DFT results

According to B3LYP-D4/C-PCM with no outer waters, aqueous [Cr(C3H4N2)(H2O)5]³⁺ (octahedral, quartet, ligand bound by 1 ring N, protonated at ring N; ligand, in any protonation state: imidazole) has a Cr–N(ring) bond length of 2.004 Å, a shortest Cr–O(aqua) bond length of 1.997 Å and a d_max(Cr–OH2) of 2.028 Å.